| Crystal | System | Functional | Remark | Lower bound on log₁₀(r_TiN(100)/r_Si3N4) at 150 °C | Lower bound on log₁₀(r_TiN(100)/r_Si3N4) at 250 °C | Lower bound on log₁₀(r_TiN(100)/r_Si3N4) at 350 °C | Upper limit of lg(R_TiN(100)/R_Si3N4) at T = 150 °C | Upper limit of lg(R_TiN(100)/R_Si3N4) at T = 250 °C | Upper limit of lg(R_TiN(100)/R_Si3N4) at T = 350 °C |
|---|---|---|---|---|---|---|---|---|---|
| bare (100)-oriented TiN relative to amorphous Si3N4 with surface group densities of 4.3 nm⁻² for NH2 and 4.3 nm⁻² for NH | initial uptake of (1-ethyl-1,4-cyclohexadiene)(ethylbenzene)ruthenium after the inhibitor 3-hexyne (100 Pa; a full layer wherever it stays), precursor supplied at 10 Pa | transition-state theory on rev-vdW-DF2//r²SCAN+rVV10 (no better than guessing on published processes) | this method missed its lab check on sticking probabilities; first steps on ideal surfaces, not a film's selectivity; one patch of a glass that a learned potential made; the limits are for a further step that takes 1 s or no time; the slab has a lower form; this approach missed its lab check on selectivity; uptake on Si3N4 is rough; uptake on TiN(100) may be too low | 5.5 | 4.7 | -21.0 | 11.6 | 8.9 | -18.0 |